Simulation summary

Task: estimate the r2SCAN+rVV10 result for a regular Al-O bond near the interface of Al2O3 on 4H-SiC(0001) (1.3 Å into the amorphous Al2O3 from interface 1, the Si face, (0001), of 4H-SiC against Al2O3, total charge 0, reaction: Al-O + H2 → Al-H + H-O) (remark: one path at one site in one model; the bonds that change differ from those named; not checked against measurements).
Answer: initial-state energy on the reaction path, measured from the bare neutral site and isolated H2 0.48 eV, E_TS relative to neutral site + H2(g) 1.68 eV and relative energy of the final state (zero: separated neutral site and H2 gas molecule) 1.34 eV